Calculated properties

Calculations on LuZrO$_{3}$F (space group #160) with DFT (r2SCAN) yield an average volume per atom of 11.6 A^3/atom. Calculations on K$_{7}$Co$_{7}$O$_{16}$ (space group #81) with r²SCAN+U yield a net magnetization of 0.27 μB per atom. Calculations on Gd$_{3}$TiO$_{6}$ (space group #36) with r²SCAN+U yield an E$_{f}$ of -3.60 eV per atom. With DFT (r2SCAN), we obtain for SrHf$_{2}$CoP$_{4}$ (space group #166) an E$_{f}$ of -1.10 eV per atom. With DFT (PBEsol), we obtain for Ti4Fe3Zn5 (space group P-6m2) a maximum local magnetic moment of 1.58 Bohr magnetons, a net magnetization of 0.16 T, an abs((N_↑ − N_↓)/(N_↑ + N_↓)) at E$_{F}$ of 12 % and an E(lowest non-FM order) − E(FM) of 4 meV per magnetic atom. With r²SCAN+U, we obtain for Ni$_{2}$Ga$_{2}$O$_{5}$ (space group #5) an E$_{f}$ of -1.77 eV per atom. Calculations on LiMn$_{2}$FeO$_{4}$ (space group #121) with r²SCAN+U yield an energy gain of the lowest magnetic state found (collinear or noncollinear) over the trial's own order of 4.5 meV per magnetic atom, a noncollinear stabilization energy with the crystal structure held fixed of 4.0 meV per magnetic atom, an angle between the closest noncollinear magnetic moments of 140 degrees, an E(lowest collinear) − E(noncollinear) of 4.5 meV per magnetic atom, a noncoplanar stabilization energy relative to the most stable coplanar or collinear spin configuration of 0.0 meV per magnetic atom and an E$_{FM}$ − E$_{min}$ (minimum over collinear and non-collinear orders) of 244 meV per magnetic atom. With r²SCAN+U, we obtain for Fe$_{2}$MoO$_{6}$ (space group #176) a net magnetization of 0.00 μB per atom. Calculations on Ir$_{4}$B (space group #11) with DFT (r2SCAN) yield a mass density of 19.75 g/cm3, a cohesive energy E$_{c}$ of 7.02 eV per atom and a DOS at the Fermi level of 0.534 per eV per atom. Calculations on NiAu2As2 (space group P21/c) with r²SCAN+rVV10 yield a net magnetization of 0.00 μB per atom. Calculations on Sc$_{6}$TcO$_{12}$ (space group #148) with DFT (r2SCAN) (remark: the magnetic order is undecided) yield a net magnetization of 0.00 μB per atom. With r²SCAN+rVV10, we obtain for MgWMo2Se6 (space group P-1) an average volume per atom of 21.7 A^3/atom. With r²SCAN+rVV10, we obtain for Cs1 S10 Sn4 Y1 (space group Cm, no. 8) a net magnetization of 0.00 μB per atom. With r²SCAN+U, we obtain for Zn$_{2}$Ti$_{2}$O$_{5}$ (space group #11) a mass density of 5.25 g/cm3 and an energy relative to competing phases of 161 meV atom⁻¹. With DFT (r2SCAN), we obtain for Fe$_{6}$Ta$_{4}$O$_{19}$ (space group #162) an E$_{f}$ of -2.20 eV per atom. With r²SCAN+U, we obtain for Cu$_{2}$NiWO$_{5}$ (space group #2) a mass density of 7.07 g/cm3 and an energy relative to competing phases of 73 meV atom⁻¹.